First-principles data

crystal	space group	case	functional	remark	result	experiment
tantalum digermanide	Pnma	on the lattice of MoGe2	HSE12	-	calculated bandgap 0.00 eV	unstrained TaGe2 (C40, P6222): band gap = 0 eV (a metal, no gap)
NaAg3HfS4	Imm2	-	DFT-PBEsol	-	ΔH_f -0.71 eV per atom	-
Au2Ag6Bi	Immm	-	DFT-HSE06	-	calculated bandgap 0.00 eV	-
MgLaCo2Sb2	P-3m1	-	MS0	-	mean atomic volume 19.5 Å^3/atom	-
Sc3BiS2	Immm	-	rSCAN	doubtful: it includes the strain energy of another functional's geometry	ΔH_f -1.56 eV per atom	-
Ca5PdAg4	P4/mmm	-	DFT-PBEsol	without LO-TO splitting	maximum zone-center phonon frequency (no LO-TO splitting) 219 cm⁻¹	-
ordered NaAgGe0.5Sn0.5	P-6m2	-	DFT-r2SCAN	-	mean atomic volume 20.8 Å^3/atom	-
UCo2In	Fm-3m	-	DFT-r2SCAN	doubtful	ΔH_f 0.02 eV per atom	-
Ca3Cd2AsP3	Cm	-	PET-OMAD-S (machine-learned potential)	-	ΔH_f -0.80 eV per atom	-
Ti5Co3	P4/mmm	-	MS1	-	net magnetic moment μ 0.27 μB per atom	-
Zr3Rh2Ga4	P-6	-	r²SCAN+SOC	-	DOS within ~0.2 eV of E_F 0.349 states/eV per atom	-
CsSrCaO6Br	R3	-	DFT-r2SCAN	doubtful: two programs disagree under PBEsol	ΔH_f -1.41 eV per atom	-
Ti4NbMo5	P4/mmm	-	DFT-r2SCAN	-	DOS within ~0.2 eV of E_F 1.468 states/eV per atom	-
ordered Cd0.375Zn0.625S0.5Se0.5	P3m1	at 4 GPa	DFT-HSE06	-	mean atomic volume 22.2 Å^3/atom	-
Ag3SO4F	P-43m	-2.4% biaxial strain in the (001) plane	DFT-HSE06	-	calculated smallest direct gap 3.699 eV; harmonic mean of the directional hole effective masses 1.268 m_0; strain energy per atom 2.144 meV per atom; mean in-plane stress σ_∥ (positive = tensile) -0.916 GPa	-
YCoF6	R-3	-	PET-OMat-S (machine-learned potential)	-	arithmetic mean of the Voigt and Reuss shear moduli 20.11 GPa; polycrystalline Young's modulus (Hill) 44.37 GPa; single-crystal elastic constant C11 48.07 GPa; single-crystal elastic constant C12 -16.40 GPa; single-crystal elastic constant C13 17.41 GPa; single-crystal elastic constant C33 60.51 GPa	-